Compound & Symmetry & Case & Functional & Result \\
\hline
Sr$_{2}$Au$_{2}$Zn$_{3}$Si$_{3}$ & C2 & - & DFT-r2SCAN & volume per atom 20 Å3/atom \\
NaLuO2 & P63/mmc & at 6 GPa & DFT-r2SCAN & length of lattice vector a 3.259 Å; c 10.88 Å; ρ 7.631 g/cm^3; average nearest-neighbor distance 2.269 Å; minimum first-shell distance around Lu 2.212 Å; distance from Lu to its farthest first-shell neighbor 2.212 Å \\